DFT results

With r²SCAN+rVV10, we obtain for Ge(100)-(2×1), with one Cl on each dimer atom, after adsorbing 6.3 O per nm² (1.28 nm² cell) (remark: a rebuilt layer, which a real surface needn't reach; this method missed its lab check on level shifts) a ΔE$_{vac}$ vs. the unmodified surface (referenced to the potential deep in the slab) of 0.00 eV.
Calculations on a Ga atom (bonded to 4 O; to 5 O without the defect; 3.08 Å from the defect) at an O vacancy (charge +2; the missing O was bonded to 3 Ga; nearest metals Ga at 2.1 Å, Ga at 2.4 Å, Ga at 3.0 Å, Ga at 3.1 Å and Ga at 3.6 Å) in amorphous In-Ga oxide (In:Ga = 1:5) with HSE06 on r²SCAN geometries (remark: such values missed their lab check; a learned potential made the glass; includes a lasting rearrangement of the glass) yield a ⁷¹Ga NMR quadrupolar coupling parameter C_Q of -8.4 MHz.
Calculations on the Sr$_\text{Al}$ defect in wurtzite aluminum nitride (space group No. 186) (charge +1, spin 1, about Cs symmetry, nucleus: N with 3 Al at 1.90 to 1.94 Å and 1 Sr at 2.30 Å, with the most spin, mean of 2 alike) with hybrid DFT (HSE06) yield a p-orbital spin population in the atom's PAW sphere of 0.504 electrons.
Calculations on an O atom (bonded to Mo, and to Ga of the surface) of intact adsorbed MoO2Cl2 on clean (110) surface of In$_{0.5}$Ga$_{0.5}$As (adsorbed at an areal density of 0.69/nm²) with HSE06 ΔSCF on r²SCAN+rVV10 geometries (remark: its lab check passed, but had no case like this; the alloy is an ordered stand-in; less sure, as electrons probably drifted into a level that the hole pulls down) yield an O 1s binding energy (referenced to the vacuum level of the adsorbate-free surface, calibrated to one measured line) of 535.95 eV.
With LDA + Kubo-Greenwood on PBEsol geometries, we obtain for a random distribution of Ag on the Ir sublattice of iridium (space group No. 225) (mean over directions with stationary atoms, 5.8 defects for every 100 sites of the host lattice) a residual resistivity ρ$_{0}$ of 18.6 μΩ·cm and a specific residual resistivity of the defects ρ$_{0}$/c of 3.2 μΩ cm per % of sites.
Calculations on an O atom (bonded to 1 Ga and 2 Zn at 1.87 to 1.92 Å) in non-crystalline Ga-Zn oxide of metal composition Ga:Zn = 1:2 (melt-quench model no. 5, without defects) with LAK on r²SCAN geometries (remark: such values missed their lab check; a learned potential made the glass) yield an electric quadrupole coupling constant C_Q of the O-17 nucleus of 4.43 MHz.
With rev-vdW-DF2, we obtain for Al(Me-amd)(C$_{2}$H$_{5}$)$_{2}$* dissociation into Al(Me-amd)(C$_{2}$H$_{5}$)* and C$_{2}$H$_{5}$* on Al/Ru-terminated RuAl(110) (Me-amd: N,N'-dimethylacetamidinate) (remark: this method missed its lab check) an E$_{a}$ from the adsorbed reactant of 0.37 eV and an apparent activation barrier, referenced to the gas-phase reactant of -2.01 eV.
With DFT (r2SCAN), we obtain for ruthenium metal (space group No. 225) (strained along the (110) plane normal, no lateral cell relaxation) (remark: run without spin, though a magnetic state lies lower at the highest stress) a lowest vibrational frequency of a small supercell strained 3% in tension (rigid translations removed, imaginary shown as negative) of 2.14 THz.
With DFT (LDA), we obtain for perovskite BaTiO$_{3}$ with 1 substitutional Sc_Ti and 1 interstitial H in 8 formula units (0 K clamped monodomain response, lowest-energy atomic arrangement found, zero-stress geometry in P1, axes a$_{pc}$ ≤ b$_{pc}$ ≤ c$_{pc}$) (remark: the same calculation in r2SCAN+rVV10 missed its lab check; functionals disagree over twofold along one direction; the cell is polar, so this may be a frozen ferroelectric's response) an avg. static dielectric constant κ of 79.2, a zero-frequency relative permittivity along a of 144, a static κ along the b axis of 58.2 and a total (ionic + electronic) dielectric constant in the c direction of 36.0.
With TASK on r²SCAN geometries, we obtain for hexagonal ZnO (P63mc) in which I substitutes for 1.39% of the O (dopant concentration 5.9×10²⁰ cm⁻³) (periodic charge-neutral doping, pristine r2SCAN lattice constants, SOC not included) (remark: the same calculation in HSE06 missed its lab check) a calculated change in E$_{g}$ with doping (host-like valence edge to host-like conduction edge) of -0.021 eV.
Calculations on C on Al's site next to Si on Al's site in alpha-Al2O3 (space group R-3c) (charge +1, spin 1/2, about C3 symmetry, nucleus: Si with 6 O at 1.77 to 1.87 Å, part of the defect, 3.58 Å from the atom with the most spin) with DD-PBE0 on HSE06 geometries (remark: the isotropic part lacks core polarization) yield a ²⁹Si Fermi contact term of -0.64 MHz and an A$_{dip}$(²⁹Si) (A∥ = A$_{iso}$ + 2A_dip) of -0.26 MHz.
With r²SCAN ΔSCF on r²SCAN+rVV10 geometries, we obtain for a Cl atom (bonded to Mo, and to Ti of the surface; one of 3 alike) of intact adsorbed MoOCl4 on pristine (001) facet of C54-type TiSi$_{2}$ (adsorbed at an areal density of 0.64/nm²) (remark: its lab check passed, but had no case like this; the thin slab distorts; the surface is metastable, as it has a lower form; partly dissociated, with a bond stretched by over 18%; at best metastable, as a reacted form is lower) an E$_{B}$(Cl 2p3/2) (E$_{F}$ = 0, calibrated to one experimental line) of 198.47 eV.
With LAK on r²SCAN geometries, we obtain for a hydroxyl's O at interstitial H (charge +1) in In$_{2}$O$_{3}$ (amorphous) (remark: such values missed their lab check; a learned potential made the glass; some sites aren't minima in HSE06; some sites include a lasting rearrangement of the glass) a mean magnitude of the ¹⁷O quadrupolar coupling constant C_Q over 29 sites of 5.50 MHz, a minimum magnitude of the ¹⁷O quadrupolar coupling constant C_Q over 29 sites of 3.15 MHz, a greatest magnitude of C_Q = e²qQ/h for ¹⁷O among 29 sites of 6.78 MHz, a site-to-site variation in the absolute ¹⁷O quadrupole coupling constant C_Q (1σ, 29 sites) of 0.91 MHz, a mean abs(C_Q) of ¹⁷O over 6 sites coordinated by 2 In of 5.55 MHz and a mean abs(C_Q) of ¹⁷O over 22 sites coordinated by 3 In of 5.50 MHz.
Calculations on CO$_{2}$ adsorbed on amine-functionalized monoclinic HfO$_{2}$(001) with bridging NH$_{2}$ and bridging OH at 3.8 and 3.8 per nm², respectively (coverage 0.95 per nm², reacted: CH2NO2 (with NH2 from the surface, on Hf)) with r²SCAN+rVV10 (remark: not checked against measurements; the surface is metastable, as it has a lower form; other products may be lower) yield an adsorption energy with surface reaction, referenced to the gas-phase molecule (exothermic negative) of -1.24 eV.
With DFT-PBEsol, we obtain for the band of the O-H stretch of OH bonded to Si (one mode per cell) at the reacting site after the step O-H* + (O)2Hf(C5H5)(NMe2)* → (O)3Hf(C5H5)* + HNMe2 (earlier: HfCp(NMe2)3 binds at O-H and loses NMe2 as HNMe2, then the grafted group loses NMe2 as HNMe2 to another O-H) on amorphous SiO$_{2}$ with 4.1 OH/nm² (1.5 nm² supercell) (remark: one small patch, and a learned potential made the glass; the product may have lower forms) an avg. bond length (stretching bonds) of 0.972 Å.
Calculations on a freestanding rutile-type TiO$_{2}$ (P42/mnm) nanosheet with (110) faces and a thickness of 6 cation layers (2 × 1 lateral supercell, no passivation, Sc_Ti ×2 and V_O ×1 per 38 Å² cell, dopants in the mid-slab layers) with PBEsol on r²SCAN+rVV10 geometries (remark: not checked against measurements) yield a solution energy (taking up bixbyite Sc2O3 and giving off rutile TiO2) of 1.029 eV per Sc and an abs. change in face-to-face E$_{vac}$ offset (doped vs. undoped) of 0.11 eV.